At the hybrid DFT (HSE06) level, Pd2CuSn4(0001) (R-3m, No. 166) (9.0 Å thick) shows a calculated band gap of 0.00 eV.

At the HSE06+D3(BJ) level, Hf2VSnS8 (P2/m, No. 10) shows a calculated band gap of 0.72 eV.

According to LDA (VWN), eta-TiNi3 has a calculated band gap of 0.00 eV.

According to GFN1-xTB (tight binding), a 2D slab of TiSSe (remark: doubtful: so small a gap may close between the k-points) has a calculated band gap of 0.09 eV.

According to DFT-PBEsol, a (100) thin film of SrAg2GaS4 (approximately 10 Å thick, indexed in the ordered unit cell, with O on the outermost S sites) has a calculated band gap of 0.00 eV.

At the hybrid DFT (HSE06) level, a (11-20) thin film of RbBS2 (around 8 Å in thickness) shows a calculated band gap of 3.78 eV.

At the HISS level, a 2D slab of As2S2Se (P2_1/c, No. 14) (2-layer) shows a calculated band gap of 2.93 eV. In the lab, bulk As2S2Se (amorphous) shows an optical gap of 1.79 eV (298 K, photon energy where absorption coefficient is about 8 cm-1, optical transmission).

According to DFT-PBEsol, La2YNi (P4mm, No. 99) has a calculated band gap of 0.00 eV.

According to hybrid DFT (HSE06), alpha-cristobalite SiO2(001) (P4_12_12, No. 92) (12.3 Å thick) has a calculated band gap of 5.53 eV. In experiments on bulk SiO2 (phase not stated), the band gap is 8.8 eV (approximate value).

According to hybrid DFT (HSE06), Pb6Se3STe2 (C2, No. 5) has a calculated band gap of 0.79 eV.

According to r2SCAN+D3(BJ)-ATM, the (100) surface of Cu2HfS3 (P21/m) (12.1 Å film) has a calculated band gap of 0.71 eV.

At the DFT (LDA) level, Y5Cu4Ga (P4/mmm, No. 123) shows a calculated band gap of 0.00 eV.

At the HSE12 level, the (11-20) surface of CaHgO2 (R-3m) (7.1 Å film) shows a calculated band gap of 4.43 eV.

At the rVV10 level, W3Mo2S6Se4 (Cm, No. 8) shows a calculated band gap of 0.87 eV.

At the HISS level, CoTeO3 (Pnma, No. 62) (remark: not the ground state) shows a calculated band gap of 4.61 eV.

According to HISS, a sheet of VNICl3 (P-1) (2 layers) has a calculated band gap of 3.05 eV.

According to hybrid DFT (HSE06), a (100) thin film of Fe4Pd4Ni5 (approximately 9 Å thick, indexed in the ordered unit cell, with Mn on the outermost Fe sites) has a calculated band gap of 0.00 eV.

At the r2SCAN+rVV10+SOC level, ScIn2N3(010) (Immm, No. 71) (11.6 Å thick) shows a calculated band gap of 1.04 eV.

According to DFT (r2SCAN), the (110) surface of hafnon (HfSiO4) (9.3 Å thick) has a calculated band gap of 5.10 eV. In experiments on bulk HfSiO4 (amorphous), the band gap is 6.0 eV.

According to DFT (r2SCAN), a (110) thin film of Co2GaAl (t ≈ 8 Å, outermost Al atoms replaced with Hf) has a calculated band gap of 0.00 eV.

At the revTPSS level, MgHg2S3(010) (Imm2, No. 44) (12.3 Å thick) shows a calculated band gap of 1.27 eV.

According to hybrid DFT (HSE06), a (100) thin film of Ba2MgAsSb (approximately 10 Å thick, indexed in the ordered unit cell, with Sr on the outermost Ba sites) has a calculated band gap of 1.28 eV.

According to hybrid DFT (HSE06), Sc2HfB6(10-10) (P6/mmm, No. 191) (4.7 Å thick) has a calculated band gap of 0.00 eV.

According to DFT (LDA), hcp Er has a calculated band gap of 0.00 eV. In the lab, it shows a band gap of 0 eV (a metal, no gap).

According to hybrid DFT (HSE06), Ba3Nb2CrO9 (P-3m1, No. 164) has a calculated band gap of 0.00 eV.

At the HSE06+D3 level, a 2D slab of InGa5TeSe5 (Cm, No. 8) (layer count 1) shows a calculated band gap of 2.54 eV.

According to hybrid DFT (HSE06), K4CdBi2(11-20) (R-3m, No. 166) (6.1 Å thick) has a calculated band gap of 0.92 eV.

According to HSE12s, a sheet of Li2PtBr6 (P-31m) (2 layers) has a calculated band gap of 3.13 eV.

At the DFT-PBEsol level, Hf3B2 (P4/mbm, No. 127) shows a calculated band gap of 0.00 eV.

According to DFT (r2SCAN), Co3CuNi4 (P2/m, No. 10) has a calculated band gap of 0.00 eV.

According to DFT-PBEsol, Mg2Tl(10-10) (P-62m, No. 189) (14.1 Å thick) has a calculated band gap of 0.00 eV.

According to hybrid DFT (HSE06), a (001) thin film of MgCd4O5 (t ≈ 9 Å, outermost Cd atoms replaced with Zn) has a calculated band gap of 1.96 eV.